First-principles data

We ran GGA-PBEsol on In₂Mg₃O₆ in R3m and found that its C33 is 184.1 GPa, its C44 is 50.03 GPa, its Poisson's ratio (Voigt–Reuss–Hill average) is 0.337, its longitudinal sound speed in the polycrystalline material is 6.383 km s⁻¹, its polycrystalline transverse sound velocity is 3.163 km s⁻¹ and its Θ_D (elastic) is 452.1 K.
When GaAl₂K₃Sb₃H₃ in Cm is calculated with r²SCANh (remark: doubtful: it includes the strain energy of another functional's geometry), the energy of mixing ΔE_mix (reference states: KAlSbH and KGaSbH, both in space group R3m) is 1.144 meV/atom.